compound, space group, theory, result
Ca3Ga4Al7, C2/m, DFT (r2SCAN), interband ε_2 at 0.5 eV 82; interband ε_2 at 0.75 eV 65; interband ε_2 at 1 eV 56; interband ε_2 at 1.25 eV 44; interband ε_2 at 1.5 eV 33; interband ε_2 at 2 eV 31
Y2PtSe, Cmcm, DFT (r2SCAN), interband ε_2 at 3 eV 7.7; interband ε_2 at 5 eV 8.4
Li3Pd3Al2, R3m, DFT (r2SCAN), interband ε_2 at 0.5 eV 80; interband ε_2 at 0.75 eV 54; interband ε_2 at 1 eV 39; interband ε_2 at 1.25 eV 23; interband ε_2 at 1.5 eV 14; interband ε_2 at 2 eV 6.2
Zr3GeB, Cmcm, DFT (r2SCAN), interband ε_2 at 3 eV 14; interband ε_2 at 5 eV 9.7
Co7Pt, Fm-3m, DFT (r2SCAN), interband ε_2 at 3 eV 17; interband ε_2 at 5 eV 5.1
La2Zn4Ga3Ge, P-4m2, DFT (r2SCAN), interband ε_2 at 0.5 eV 93; interband ε_2 at 0.75 eV 51; interband ε_2 at 1 eV 29; interband ε_2 at 1.25 eV 25; interband ε_2 at 1.5 eV 24; interband ε_2 at 2 eV 27
Ca5Pt3, I4/mcm, DFT (r2SCAN), interband ε_2 at 0.5 eV 42; interband ε_2 at 0.75 eV 31; interband ε_2 at 1 eV 25; interband ε_2 at 1.25 eV 32; interband ε_2 at 1.5 eV 27; interband ε_2 at 2 eV 13
Ca3Ni2Ga4, C2/m, DFT (r2SCAN), interband ε_2 at 0.5 eV 62; interband ε_2 at 0.75 eV 49; interband ε_2 at 1 eV 32; interband ε_2 at 1.25 eV 26; interband ε_2 at 1.5 eV 23; interband ε_2 at 2 eV 18
NbRh5Ga4, P4/mmm, DFT (r2SCAN), interband ε_2 at 3 eV 17; interband ε_2 at 5 eV 7.5
TaVCo2, P4/mmm, DFT (r2SCAN), interband ε_2 at 3 eV 27; interband ε_2 at 5 eV 13
Ag2Au4Zn3, C2/m, DFT (r2SCAN), interband ε_2 at 3 eV 6.6; interband ε_2 at 5 eV 4.1
Y2ScIn, Imm2, DFT (r2SCAN), interband ε_2 at 0.5 eV 55; interband ε_2 at 0.75 eV 41; interband ε_2 at 1 eV 30; interband ε_2 at 1.25 eV 19; interband ε_2 at 1.5 eV 18; interband ε_2 at 2 eV 18
RuIrZn, I4mm, DFT (r2SCAN), interband ε_2 at 3 eV 28; interband ε_2 at 5 eV 7.0
Cs2NaAu2, C2/c, DFT (r2SCAN), interband ε_2 at 0.5 eV 25; interband ε_2 at 0.75 eV 12; interband ε_2 at 1 eV 5.2; interband ε_2 at 1.25 eV 4.7; interband ε_2 at 1.5 eV 5.6; interband ε_2 at 2 eV 6.1
CrCo5P, P4/mmm, DFT (r2SCAN), interband ε_2 at 3 eV 17; interband ε_2 at 5 eV 6.5
La4GeTeSe2, P2/m, r²SCAN+rVV10, interband ε_2 at 3 eV 5.3; interband ε_2 at 5 eV 8.8
La2Cu4ZnSn, P-3m1, DFT (r2SCAN), interband ε_2 at 3 eV 10; interband ε_2 at 5 eV 7.0
Y2MgRh4Sn3, P-4m2, DFT (r2SCAN), interband ε_2 at 0.5 eV 67; interband ε_2 at 0.75 eV 40; interband ε_2 at 1 eV 33; interband ε_2 at 1.25 eV 20; interband ε_2 at 1.5 eV 19; interband ε_2 at 2 eV 15
La4PNSe2, P2/m, r²SCAN+rVV10, interband ε_2 at 0.5 eV 32; interband ε_2 at 0.75 eV 14; interband ε_2 at 1 eV 9.1; interband ε_2 at 1.25 eV 5.8; interband ε_2 at 1.5 eV 3.0; interband ε_2 at 2 eV 1.1
Ca3Ga4Ge4, C2/m, DFT (r2SCAN), interband ε_2 at 3 eV 22; interband ε_2 at 5 eV 7.8
TbRhSn, P-62m, DFT (r2SCAN), interband ε_2 at 3 eV 14; interband ε_2 at 5 eV 9.1
Mg3NiIn3Ge2, P-62m, DFT (r2SCAN), interband ε_2 at 0.5 eV 11; interband ε_2 at 0.75 eV 20; interband ε_2 at 1 eV 41; interband ε_2 at 1.25 eV 30; interband ε_2 at 1.5 eV 49; interband ε_2 at 2 eV 36
Mg3Ag3Sn, P63/m, DFT (r2SCAN), interband ε_2 at 3 eV 8.6; interband ε_2 at 5 eV 2.5
Hf3RuZn2, P4/mmm, DFT (r2SCAN), interband ε_2 at 0.5 eV 44; interband ε_2 at 0.75 eV 33; interband ε_2 at 1 eV 27; interband ε_2 at 1.25 eV 26; interband ε_2 at 1.5 eV 31; interband ε_2 at 2 eV 30